Formula & System & Functional & Remark & Mean polar off-centring of titanium along the a axis [Å] & Mean polar displacement Δ_Ti along b [Å] & Average polar displacement of Ti along c [Å] \\
\hline
perovskite (BaTiO$_{3}$)_8 containing 1 Ti-site Y and 1 O-site F & lowest-energy config. found, stress = 0, SG P1, pseudocubic a ≤ b ≤ c & PBEsol & not checked against measurements; includes local shifts around the defects & 0.119 & 0.048 & 0.069 \\